Simulation summary

Pb(SH)Br (C2/m)
functional: r2SCAN shifted to the HSE06 gap + SOC
calculated onset–gap separation (E_onset − E_gap): 0.23 eV
absorption threshold for vertical transitions at α = 10 μm⁻¹: 3.37 eV
α at 589 nm (direct transitions only): 0.00 per μm
theoretical maximum power conversion efficiency of a 0.5 μm thick solar cell from direct absorption: 6.8 %

ZrSeS (P2₁/m, No. 11)
functional: r2SCAN+rVV10 shifted to the HSE06 gap
calculated onset–gap separation (E_onset − E_gap): 0.71 eV
absorption threshold for vertical transitions at α = 10 μm⁻¹: 2.14 eV
α at 589 nm (direct transitions only): 5.8 per μm
theoretical maximum power conversion efficiency of a 0.5 μm thick solar cell from direct absorption: 14.6 %

beta-MnO2 (P42/mnm)
functional: r2SCAN+U shifted to the HSE06 gap
calculated onset–gap separation (E_onset − E_gap): 0.55 eV
absorption threshold for vertical transitions at α = 10 μm⁻¹: 2.47 eV
α at 589 nm (direct transitions only): 0.23 per μm
theoretical maximum power conversion efficiency of a 0.5 μm thick solar cell from direct absorption: 13.8 %

ReBaO₄ (I4₁/a, No. 88)
functional: r2SCAN shifted to the HSE06 gap
calculated onset–gap separation (E_onset − E_gap): 0.09 eV
absorption threshold for vertical transitions at α = 10 μm⁻¹: 5.67 eV
α at 589 nm (direct transitions only): 4.9 per μm
theoretical maximum power conversion efficiency of a 0.5 μm thick solar cell from direct absorption: 17.6 %

FeV₃Sb₂P₆O₂₄ (P1, No. 1)
functional: r2SCAN+U shifted to the HSE06 gap
calculated onset–gap separation (E_onset − E_gap): 0.07 eV
absorption threshold for vertical transitions at α = 10 μm⁻¹: 4.71 eV
α at 589 nm (direct transitions only): 0.00 per μm
theoretical maximum power conversion efficiency of a 0.5 μm thick solar cell from direct absorption: 9.5 %

lead selenide (PbSe) (I4/mmm, No. 139)
functional: r2SCAN+rVV10 shifted to the HSE06 gap
calculated onset–gap separation (E_onset − E_gap): 0.68 eV
absorption threshold for vertical transitions at α = 10 μm⁻¹: 2.07 eV
α at 589 nm (direct transitions only): 11 per μm
theoretical maximum power conversion efficiency of a 0.5 μm thick solar cell from direct absorption: 14.6 %

HfBa₂P₂N₆ (R3̄m, No. 166)
functional: r2SCAN shifted to the HSE06 gap
calculated onset–gap separation (E_onset − E_gap): 1.53 eV
absorption threshold for vertical transitions at α = 10 μm⁻¹: 4.62 eV
α at 589 nm (direct transitions only): 0.00 per μm
theoretical maximum power conversion efficiency of a 0.5 μm thick solar cell from direct absorption: 0.5 %

C₁₃H₉AlBCl₆N (P1̄, No. 2)
functional: r2SCAN+rVV10 shifted to the HSE06 gap
calculated onset–gap separation (E_onset − E_gap): 0.05 eV
absorption threshold for vertical transitions at α = 10 μm⁻¹: 3.31 eV
α at 589 nm (direct transitions only): 0.00 per μm
theoretical maximum power conversion efficiency of a 0.5 μm thick solar cell from direct absorption: 10.9 %

PuPb₂AgO₆ (R3, No. 146)
functional: r2SCAN shifted to the HSE06 gap
calculated onset–gap separation (E_onset − E_gap): 0.02 eV
absorption threshold for vertical transitions at α = 10 μm⁻¹: 2.46 eV
α at 589 nm (direct transitions only): 0.00 per μm
theoretical maximum power conversion efficiency of a 0.5 μm thick solar cell from direct absorption: 15.4 %

Rb2TlBr5 (I4mm)
functional: r2SCAN+rVV10 shifted to the HSE06 gap
calculated onset–gap separation (E_onset − E_gap): 0.26 eV
absorption threshold for vertical transitions at α = 10 μm⁻¹: 2.88 eV
α at 589 nm (direct transitions only): 0.00 per μm
theoretical maximum power conversion efficiency of a 0.5 μm thick solar cell from direct absorption: 12.9 %

MgCdTe2 (Amm2)
functional: r2SCAN+rVV10 shifted to the HSE06 gap
calculated onset–gap separation (E_onset − E_gap): 0.12 eV
absorption threshold for vertical transitions at α = 10 μm⁻¹: 3.31 eV
α at 589 nm (direct transitions only): 0.00 per μm
theoretical maximum power conversion efficiency of a 0.5 μm thick solar cell from direct absorption: 14.8 %

NiCdIO₆ (P3̄1c, No. 163)
functional: r2SCAN shifted to the HSE06 gap
calculated onset–gap separation (E_onset − E_gap): 0.16 eV
absorption threshold for vertical transitions at α = 10 μm⁻¹: 2.61 eV
α at 589 nm (direct transitions only): 0.00 per μm
theoretical maximum power conversion efficiency of a 0.5 μm thick solar cell from direct absorption: 9.0 %

CuRbCs₄Sb₂ (R3̄m, No. 166)
functional: r2SCAN+rVV10 shifted to the HSE06 gap
calculated onset–gap separation (E_onset − E_gap): 0.54 eV
absorption threshold for vertical transitions at α = 10 μm⁻¹: 2.07 eV
α at 589 nm (direct transitions only): 13 per μm
theoretical maximum power conversion efficiency of a 0.5 μm thick solar cell from direct absorption: 17.3 %

UTe2Br2 (P-1)
functional: r2SCAN+rVV10 shifted to the HSE06 gap
calculated onset–gap separation (E_onset − E_gap): 0.07 eV
absorption threshold for vertical transitions at α = 10 μm⁻¹: 1.70 eV
α at 589 nm (direct transitions only): 9.3 per μm
theoretical maximum power conversion efficiency of a 0.5 μm thick solar cell from direct absorption: 29.3 %

CrMnTlS₃ (P2₁/m, No. 11)
functional: r2SCAN shifted to the HSE06 gap
calculated onset–gap separation (E_onset − E_gap): 0.39 eV
absorption threshold for vertical transitions at α = 10 μm⁻¹: 2.33 eV
α at 589 nm (direct transitions only): 3.4 per μm
theoretical maximum power conversion efficiency of a 0.5 μm thick solar cell from direct absorption: 19.1 %

Co₃LiNa₄O₈ (C2/m, No. 12)
functional: r2SCAN+U shifted to the HSE06 gap
calculated onset–gap separation (E_onset − E_gap): 0.03 eV
absorption threshold for vertical transitions at α = 10 μm⁻¹: 2.83 eV
α at 589 nm (direct transitions only): 0.00 per μm
theoretical maximum power conversion efficiency of a 0.5 μm thick solar cell from direct absorption: 14.7 %